Within DFT-r2SCAN, Pt1 Si2 Ti1 (space group Pmmm) is found to have a maximum distance from Ti to its first-shell neighbors of 2.840 Å.
Within PBEsol+D3(BJ), Au1 Ge1 Zn2 (space group P4/mmm) is found to have an average volume per atom of 15.3 Å^3/atom.
Br1 Rh1 Te1 (space group C2/m) was studied in PET-OMat-S+D3(BJ) (machine-learned potential), where its average volume per atom equals 23.8 Å^3/atom.
Co8 Ir2 Ni1 Rh1 (space group C2) was studied in PET-OMat-S (machine-learned potential), where its enthalpy of formation equals 0.04 eV atom⁻¹.